compound, space group, method, remark, formation energy [eV per atom]
Ga4As3Bi, "P-43m, #215", HSE06 hybrid DFT, -, -0.31
AcNaSbH, "P-6m2, #187", HSE06 hybrid DFT, -, -0.78
CsRb2BiF6, R3, DFT (PBEsol), -, -2.65
TlLa7, "Fm-3m, #225", HSE06 hybrid DFT, doubtful: it includes the strain energy of another functional's geometry, -0.09
Hg4SSe3, "R3m, #160", DFT (PBEsol), -, -0.20
MoWSn2S8, "P3m1, #156", DFT-LDA, doubtful: it includes the strain energy of another functional's geometry, -0.53
SnHg2SiAs4, "I-4, #82", HSE06 hybrid DFT, -, -0.07
IrCsSe2, "P63/mmc, #194", HSE06 hybrid DFT, -, -0.75
Sc4PAsBi2, "P2/m, #10", BEEF-vdW, -, -0.98
Al3Ga2InSb6, "Pmm2, #25", MS-PBEl, -, -0.15
Pd2Mo3V3, "R32, #155", optB88-vdW, doubtful: it includes the strain energy of another functional's geometry, -0.03
CuAgLaCa, "F-43m, #216", vdW-DF-C09, -, -0.15
In2SnGeS4, P2/m, r2SCAN meta-GGA, -, -0.39
SnCd3S4, "P4/mmm, #123", DFT (PBEsol), -, -0.51
SeP2O6F2, "P-3, #147", r²SCAN+D3(BJ), -, -1.89
TlYGeBr6, "P312, #149", HSE06 hybrid DFT, -, -1.41